Computed values

DFT-HSE06 predicts that La4CoMn3O12 [P-1] has a calculated electronic band gap of 1.07 eV.
r2SCAN+rVV10 gives MnPSe₄ [C2/m] a calculated electronic band gap of 0.00 eV.
DFT-HSE06 gives Zr3Pd4P4 [Pm] a calculated electronic band gap of 0.00 eV.
DFT-HSE06 gives Ra₅AmO₆ [C2/m] a calculated electronic band gap of 0.00 eV.
DFT-r2SCAN gives AlTi₃S₆ [P1̄] a calculated electronic band gap of 0.05 eV.
DFT-HSE06 gives Tl₆PbCl₈ [R3̄] a calculated electronic band gap of 4.06 eV.
DFT-HSE06 gives Rb₃NpO₄ [P2/c] a calculated electronic band gap of 3.03 eV.
r2SCAN+rVV10 gives PbLa₂I₂ [P3̄m1] a calculated electronic band gap of 0.39 eV.